r2SCAN+U, of the electrons alone, at long wavelengths predicts that V2W2O11 [P-1] has an optical birefringence of 0.447 and an index of refraction of 2.332.
r2SCAN+rVV10 gives the Li<sub>2</sub>Mg<sub>12</sub>ScAlO<sub>16</sub> (001) surface [P4/mmm, #123] a surface formation energy of 1.2 J/m².
r2SCAN meta-GGA gives B1 lutetium monotelluride a photon-energy span of the optically clear window above the lowest-lying plasmon mode of 0.00 eV, a bandwidth of hyperbolic dispersion of 0.00 eV, a C* value in CIELAB colour space of 46, a CIELAB lightness of 72, an a* value of -6 and a CIE 1976 colour parameter b* of 45.
r2SCAN meta-GGA gives the (10-12) surface plane of Nb<sub>19</sub>Ge<sub>5</sub> (niobium germanide) [P-3, #147] a surface formation energy of 2.3 J/m².
r2SCAN+rVV10 gives VRhGe (vanadium rhodium germanide) [F-43m, #216] (temperature: 300, grain: 20) a κ<sub>ph</sub> ∥ c (300 K, BTE, r2SCAN) of 29.79 W/(m K).
the Bethe-Salpeter equation (on r2SCAN's bands) gives Nd4O5Se [P-3m1] (gap: G0W0) a BSE binding energy of the lowest singlet exciton of 0.328 eV, an energy of the first non-dark singlet exciton relative to the lowest singlet of 0.000 meV and a singlet–triplet exchange splitting of the lowest exciton of 30.1 meV.
HSE06 hybrid DFT predicts that BaSr<sub>2</sub>Ti<sub>2</sub>GeO<sub>9</sub> [P4/mmm, #123] has a calculated band-gap energy of 3.3 eV.
anisotropic Eliashberg theory in r2SCAN gives Ti<sub>4</sub>VC<sub>4</sub> (titanium vanadium carbide) [C2/m, #12] (spin-orbit: if heavy) an anisotropic Migdal–Eliashberg critical temperature T<sub>c</sub> (r²SCAN, SOC-corrected where applicable) of 0.0 K.